Calculated properties

When the reaction Si-O + HCl → Si-Cl + H-O of one molecule with one Si-O bond in Si4O5N2 in the amorphous state (reactant complex, for one Si–O bond (1.63 Å, Si–O–Si angle 131°) chosen for a low-lying TS, with 3 O and 1 N around the attacked Si and 2 Si around the leaving O) is calculated with r2SCAN+rVV10 (remark: a learned potential made the glass), the net Bader charge of the silicon atom under attack is 3.22 e, the Bader charge on the leaving O atom is -1.64 e, the q_Bader(Cl of the molecule) is -0.38 e and the atoms-in-molecules (AIM) net charge of the transferred hydrogen is 0.37 e.
When a Ga–C defect pair (Ga_Si–C_Si) in 4H-silicon carbide (4H polytype, charge 0, spin 1/2, on the hexagonal site of Si and the quasi-cubic site of Si, about Cs symmetry, nucleus: C with 1 C at 1.59 Å, 2 Si at 1.93 Å and 1 Ga at 2.20 Å, with the most spin) is calculated with r2SCAN on HSE06 geometries (remark: in a test radical the isotropic part was over 25% off the all-electron value), the ¹³C Fermi contact term a is 68.5 MHz and the b(¹³C) (where A∥ = a + 2b) is 36.3 MHz.